First-principles data

Q: What does r²SCAN+rVV10 give for Cs3Fe2Cl9 in P63/mmc?
A: The Cl₂ release energy is 3.16 eV per molecule and the first-step weight loss due to Cl₂ release is 8.5 %.

Q: What does r²SCAN+rVV10 give for Rb₂NaCuCl₆ in Fm3̄m?
A: The Cl₂ release energy is 0.61 eV per molecule and the first-step weight loss due to Cl₂ release is 7.5 %.

Q: What does r²SCAN+rVV10 give for ZnPdCl₆ in R3?
A: The Cl₂ release energy is 1.01 eV per molecule and the first-step weight loss due to Cl₂ release is 9.2 %.

Q: What does r²SCAN give for Mg(ClO4)2 in P21/c (species: Cl2)?
A: The Cl₂ release energy is 0.55 eV per molecule and the first-step weight loss due to Cl₂ release is 31.8 %.